Simulation summary

Crystal, Space group, Case, Method, Result, observed
WSSe, -, "neutral W vacancy in a sheet, 36-atom cell", HSE, calculated widest gap near the Fermi level 0.926 eV; calculated gap between filled and empty levels 0.622 eV, -
orthorhombic Cu2GeSe3, Imm2, -, GGA-PBE, lattice constant a 4.045 Å; lattice constant b 11.87 Å; lattice constant c 5.590 Å; density 5.404 g/cm³; mean distance to the nearest neighbour 2.418 Å; shortest distance between two atoms 2.411 Å, "a = 5.589, c = 5.485 Å (298 K, on the paper's own axes), density = 5.65 g/cm³"
body-centered cubic Mo(0 0 1) surface, -, thickness t = 7.8 Å, r²SCAN+rVV10, density of states within about 0.2 eV of the Fermi level 1.309 states/eV per atom, -
Mg2SnO4, Pbam, "(010) surface, 14.7 Å film", GGA-PBEsol, surface energy 1.1 J/m2, -